First-principles data

Within optB88-vdW+U+SOC, tetragonal GdAsO4 (I4_1/amd) is found to have a max. atomic spin moment ms of 6.795 Bohr magnetons and a maximum magnitude of the site-projected orbital moment of 0.009 Bohr magnetons.
monoclinic Am2O2BrCl (P2_1/m) ((2+2) SL) was studied in HSE06, where its max. atomic spin moment ms equals 5.972 Bohr magnetons.
Within rev-vdW-DF2, rhombohedral Mo2Ni3Pt3 (R-3m) ((1+1) SL) (remark: doubtful) is found to have a max. atomic spin moment ms of 0.630 Bohr magnetons.
Within HSEsol, tetragonal EuFCl (P4/nmm) is found to have a max. atomic spin moment ms of 6.733 Bohr magnetons.
orthorhombic VSnO4 (Cmmm) ((1+1) SL) was studied in LAK, where its max. atomic spin moment ms equals 1.030 Bohr magnetons.
Sr2MnZnO2SeS (P3m1) (2 + 2 superlattice) was studied in r²SCAN, where its max. atomic spin moment ms equals 4.363 Bohr magnetons and its median of the optical transition energies equals 6.870 eV.
Within MVS, Ag2AlFeS4 (I-4) is found to have a max. atomic spin moment ms of 3.747 Bohr magnetons.
Within LDA, tetragonal Zr4Mn3Rh (P4/mmm) (remark: doubtful: the result may owe much to the strain of another method's geometry) is found to have a max. atomic spin moment ms of 1.349 Bohr magnetons.